Crystal, Space group, System, Theory, Result
CaZnOS (calcium zinc oxysulfide), "P63mc, hexagonal", "H at an interstitial site, in the growth that favours it most", r2SCAN with HSE06 band edges, formation energy in the +1 charge state with the Fermi level at the valence band maximum -0.69 eV; formation energy in the -1 charge state with the Fermi level at the valence band maximum 4.78 eV
Li2CaGeO4, I-42m, La on Ca's site, HSE06, (+1/−1) transition level above the valence band 5.25 eV; (+1/−1) transition level below the conduction band 0.92 eV